First-principles data

HSE06 + one-dimensional multiphonon theory predicts that a complex of silicon incorporated on the zinc sublattice and interstitial hydrogen in wurtzite zinc(II) oxide (net spin 1 μB at charge +2 and 0 μB at charge +1) (remark: one charge is never the lowest (negative U); the pair isn't bound at some charges; near or past the s-wave limit, so it only shows fast capture; such values missed their lab check badly, and real capture can be far faster) has a σn (direct multiphonon, 300 K, q = +2) of 6.3e-12 cm², a σn (direct multiphonon, 150 K, q = +2) of 1.2e-11 cm², a σn (direct multiphonon, 450 K, q = +2) of 4.4e-12 cm², a Cn (300 K, direct multiphonon capture, defect charge q = +2 before capture) of 0.00015 cm³/s and an activation energy of the electron capture cross-section near 300 K, charge state +2 of -0.02 eV.
HSE06 predicts that Si on Sb's site in Al8SbAs7 [F-43m] (an ordered alloy) (remark: may be too deep; not checked against measurements) has a (0/1−) charge transition level above the VBM of 0.28 eV and a (0/1−) charge transition level below the CBM of 1.38 eV.
DD-RSH-CAM predicts that interstitial silver in ordered Hf₀.₅Zr₀.₅O₂ [P2₁] (an ordered alloy) (remark: a further charge may be stable; a lower state may be missing; the carriers may be the host's own; this method missed its lab check) has a max. stable charge state q of 3 e and a lowest stable charge state of -1 e.
HSE06 on r²SCAN geometries predicts that an In atom (bonded to 5 O; 2.70 Å from the defect) at interstitial H (charge -1; as a hydroxyl; nearest metals Zn at 2.4 Å, Zn at 2.4 Å, In at 2.6 Å, In at 2.7 Å and Ga at 3.1 Å) in amorphous phase of In-Ga-Zn-O with 5:1:6 cation stoichiometry (remark: such values missed their lab check, which had only other elements; a learned potential made the glass; it may ionize in a larger cell; metals trap two of the electrons, and in HSE06 such forms are almost never as stable as charge +1; the sign means little, as η is near 1) has a nuclear quadrupole interaction constant C_Q(¹¹⁵In) of 270 MHz.
r²SCAN+rVV10//rev-vdW-DF2 gives the reaction Hf(CH3O)(MeCp)2(CH3)* + H* → Hf(CH3O)(MeCp)(CH3)* + MeCpH* on Si-terminated HfSi(210) (axes b < c < a) (MeCpH: 1-methylcyclopentadiene) (remark: the same calculation in rev-vdW-DF2 missed its lab check; the path may rise further; only an estimate, as no saddle converged) an E_act vs. separately adsorbed reactants of 1.74 eV.
DD-PBE0 on HSE06 geometries predicts that a complex of titanium incorporated on the hafnium sublattice and yttrium incorporated on the hafnium sublattice in hafnia [Pca2₁] (charge 0, spin 1/2, about C1 symmetry, nucleus: Ti with 7 O at 1.88 to 2.29 Å, part of the defect, 2.15 Å from the atom with the most spin) (remark: a lower, rearranged state exists; the electron may be partly the host's own) has an atomic spin population (Voronoi partitioning) of -0.037 electrons.
r2SCAN gives a free-standing 1.39 nm thick (0001) film of titanium [P6₃/mmc] (6 atomic layers) (remark: this method missed its lab check on elements' work functions; magnetic here, unlike the bulk, perhaps spuriously) an electron work function of 4.00 eV.
optB86b-vdW on r²SCAN geometries gives interstitial cadmium in divanadium nitride [P3̄1m] (remark: not checked against measurements) a Cd defect formation energy (reference: elemental bulk Cd) of 7.32 eV.